Computed values

Mg monomer on Pd(100) by PBEsol → adatom–Pd bond length (shortest) at the most stable site 2.57 Å, had at the global-minimum site (zero at the clean surface's outermost atom) 1.67 Å, QTAIM (Bader) charge at the minimum-energy site 1.33 e, magnitude of the adatom's Hirshfeld magnetic moment (spin only) at the lowest-energy site 0.00 μB